We ran MACE-MPA-0+D3(BJ) (machine-learned potential) on the indium aluminum oxide InAl3O6 in #146 and found that its bulk modulus is 212 GPa. We ran r2SCAN meta-GGA on intermetallic PtRhCo2 in #10 and found that its density of states within about 0.2 eV of the Fermi level is 0.811 states/eV per atom, its mean Fermi velocity is 3.946 10⁵ m/s, its spin polarisation near the Fermi level is -56.44 % and its largest spin moment on one atom is 2.133 μB. Measurements on SnO2 (P42/mnm) find an electron mass of 0.3 m_e (density-of-states). When rutile SnO2 in P42/mnm is calculated with MS2, the electron effective mass is 0.19 electron masses. When the lead hafnium tin oxide Pb3HfSn2O9 in #123 (at a pressure of 2.5 GPa) is calculated with DFT (PBE), the theoretical smallest direct gap is 2.341 eV. When MgZn6O7 in Imm2 (+1% biaxial strain in the (001) plane) is calculated with rigid-ion Morse (force field), the energy relative to the unstrained cell is 0.533 meV/atom and the mean in-plane stress, positive in tension is 0.704 GPa. When Mn2SSe in #187 (uniaxially strained by +2% along [1-100]) is calculated with DFT-LDA, the magnetic moment is 0.0 μB per atom. When gold dioxide (AuO2) in #141 is calculated with DFT-LDA, the density of states within about 0.2 eV of the Fermi level is 0.403 states/eV per atom and the energy relative to the Cmcm structure is 29.09 meV/atom. We ran DFT (PBE) on the tantalum titanium carbide Ta3TiC4 in #47 (uniaxially strained by +3% along [010]) and found that its volume is 11 Å³ per atom. We ran PET-OMat-S (machine-learned potential) on intermetallic CoCu in #12 and found that its formation energy is 0.1 eV per atom. We ran r2SCAN meta-GGA on intermetallic TiMo in #65 and found that its formation energy is -0.1 eV per atom. We ran EAM (force field) on intermetallic TiW in #221 (uniaxially strained by +1.2% along [111]) and found that its energy relative to the unstrained cell is 2.291 meV/atom and its uniaxial stress, positive in tension is 3.645 GPa. When GaAl6As7 in I-4m2 is calculated with PET-OMat-S+D3(BJ) (machine-learned potential), the volume is 23 Å³ per atom.